First-principles data

According to LDA, Sr3Al2SnGe in Imm2 has a density of electronic states g(E) within roughly 0.2 eV on either side of the Fermi level of 0.318 states/eV per atom.

According to r²SCAN+D3(BJ), Ti2RuCu in P4/mmm has a density of electronic states g(E) within roughly 0.2 eV on either side of the Fermi level of 0.899 states/eV per atom and a mean Fermi velocity ⟨v$_{F}$⟩ of 3.073 10⁵ m/s.

At the optPBE-vdW level, BaCuPF in P4/nmm shows a density of electronic states g(E) within roughly 0.2 eV on either side of the Fermi level of 0.375 states/eV per atom.

According to HSE12s, Hf$_{2}$Si in I4/mcm has a density of electronic states g(E) within roughly 0.2 eV on either side of the Fermi level of 0.275 states/eV per atom.

According to r²SCAN, BaZn$_{2}$PtAu in I4mm has a density of electronic states g(E) within roughly 0.2 eV on either side of the Fermi level of 0.411 states/eV per atom, a directionally averaged bare plasma frequency of 5.151 eV, an ab-plane unscreened plasma frequency of 5.264 eV, an ω$_{p}$ ∥ c of 4.917 eV, a bulk resistivity × MFP, directional mean of 14.33 10⁻¹⁶ Ω m² and a basal-plane ρλ of 13.78 10⁻¹⁶ Ω m².

According to WC, Lu$_{3}$RhNi$_{2}$ in P4/mmm (cell parameters taken from Sc$_{3}$RhNi$_{2}$) has a density of electronic states g(E) within roughly 0.2 eV on either side of the Fermi level of 0.542 states/eV per atom.

At the r²SCAN level, LaYCuZn in P4mm shows a density of electronic states g(E) within roughly 0.2 eV on either side of the Fermi level of 0.887 states/eV per atom, a mean Fermi velocity ⟨v$_{F}$⟩ of 3.364 10⁵ m/s, a directionally averaged bare plasma frequency of 4.144 eV, an ab-plane unscreened plasma frequency of 4.353 eV, an ω$_{p}$ ∥ c of 3.691 eV and a bulk resistivity × MFP, directional mean of 13.38 10⁻¹⁶ Ω m².

According to HSE06, Mo$_{2}$N in Pmmn has a density of electronic states g(E) within roughly 0.2 eV on either side of the Fermi level of 0.272 states/eV per atom.